DFT results

BiAsSe₂Te, isolated sheet; GGA-PBE; calculated energy gap: 0.68 eV
CdMnSeTe [No. 8], under uniaxial strain of +0.75% in the [100] direction; HSE; calculated energy gap: 1.57 eV
MoFe₂Al [No. 139], (001) in-plane biaxial strain of -3%; r²SCAN; calculated energy gap: 0.00 eV
TaWC [No. 156], using the HfWC cell parameters; r²SCAN; calculated energy gap: 0.00 eV
2H-SiC [P63mc], +2% biaxial strain in the (0001) plane; HSE; calculated energy gap: 3.46 eV [measured: unstrained SiC (2H, P63mc): band gap 3.2 eV]
Sn3GeO8 [C2/m]; PBE0@PBE; calculated energy gap: 3.42 eV
ferroelectric orthorhombic HfO₂; HSE06@PBE; calculated energy gap: 6.32 eV [measured: HfO2 (amorphous): band gap 5.7 eV (electron energy loss spectroscopy)]
Sr₃PCl₃ [No. 221]; PBE0; calculated energy gap: 3.10 eV
LiAgClBr [No. 123], (100) in-plane biaxial strain of +2.4%; PBE0@PBE; calculated energy gap: 3.39 eV
ordered SnS₀.₅Se₀.₅ [No. 74]; HSE (remark: doubtful: the step to a band edge, which was taken from another method's bands, may not hold here); calculated energy gap: 0.00 eV
YSb₃Te₆, isolated sheet, using the BiSb₃Te₆ cell parameters; BLYP; calculated energy gap: 0.98 eV
HfZrNbN₃ [No. 44], under uniaxial strain of -1% in the [100] direction; GGA-PBE; calculated energy gap: 0.00 eV